DFT results

[PBEsol+D3] BaCaH2N2 [I4_1md, no. 109]: E_form = -0.97 eV/atom
[LDA] Ge2SSeTe2 [P3m1]: E_form = -0.07 eV/atom
[PBEsol] TaAlN [P4/nmm, no. 129]: E_form = -0.68 eV/atom
[r2SCAN] PbZn3Se2Te2 [Amm2, no. 38]: E_form = -0.56 eV/atom
[PBEsol+D3(BJ)] LaHO2 [P21/m] (remark: doubtful: it includes the strain energy of another functional's geometry): E_form = -2.70 eV/atom
[BEEF-vdW] HfTi3CN3 [Pm-3m, no. 221]: E_form = -1.49 eV/atom
[rev-vdW-DF2] BaGa3Si [I4mm, no. 107] (remark: doubtful: it includes the strain energy of another functional's geometry): E_form = -0.39 eV/atom
[MS-B86bl] Pt3Te2 [R32, no. 155]: E_form = -0.29 eV/atom
[r2SCAN] BaSrAsI [R3m, no. 160]: E_form = -1.79 eV/atom
[PET-OMat-S (machine-learned potential)] HfNb2Mn3 [P4/mmm, no. 123]: E_form = -0.16 eV/atom
[RPA@PBEsol] TaAu2 [I4/mmm] (remark: doubtful: it includes the strain energy of another functional's geometry): E_form = 0.01 eV/atom
[HSE06] TaMn [Pm-3m, no. 221]: E_form = 0.35 eV/atom
[r2SCAN] TiTaNbC3 [P-3m1, no. 164]: E_form = -0.86 eV/atom
[optB86b-vdW] Mg2CoAl3 [P6_3/mmc, no. 194]: E_form = -0.20 eV/atom
[HSE06] ordered ZnS0.5Se0.5 [I-42d, no. 122]: E_form = -0.92 eV/atom
[LDA] GaB2AlN3As [Pm, no. 6]: E_form = -0.64 eV/atom
[r2SCAN] Pt2CuGa [P4/mmm, no. 123]: E_form = -0.51 eV/atom
[MACE-MPA-0 (machine-learned potential)] Ag9Li [P4/mmm]: E_form = -0.04 eV/atom
[PET-OMat-S (machine-learned potential)] MgRuAl [Pmmm]: E_form = -0.26 eV/atom
[PBEsol] Ca3In6BiSb2 [C2/m, no. 12]: E_form = -0.44 eV/atom
[PET-MAD-S 1.6 (machine-learned potential)] HfZrV2Si2 [I4mm]: E_form = -0.78 eV/atom
[MACE-MPA-0 (machine-learned potential)] Mn3B4 [Immm]: E_form = -0.49 eV/atom; vs experiment: formation enthalpy -0.35 eV/atom (orthorhombic, 298 K)
[r2SCAN+rVV10] MoIr2Si2 [P-3m1, no. 164]: E_form = -0.35 eV/atom
[LDA] RuAl2 [I4/mmm, no. 139] (remark: doubtful: it includes the strain energy of another functional's geometry): E_form = -0.68 eV/atom
[r2SCAN+SOC] Zr3TaN [Pm-3m, no. 221]: E_form = -0.74 eV/atom
[LAK] In3PSb2 [I-4m2, no. 119] (remark: doubtful: it includes the strain energy of another functional's geometry): E_form = -0.31 eV/atom
[r2SCAN] Y6P3Te2S [C2/m, no. 12]: E_form = -1.91 eV/atom
[r2SCAN] Cu5NiCo2 [I4/mmm]: E_form = 0.12 eV/atom
[MS0] CsAgI2 [P4/nmm]: E_form = -1.04 eV/atom
[LDA] CaAuSb [P6_3mc, no. 186]: E_form = -0.90 eV/atom
[r2SCAN+rVV10] AlPbTe3 [P-31m, no. 162]: E_form = -0.19 eV/atom
[HSE06] AgCdVSO3 [P1]: E_form = -1.39 eV/atom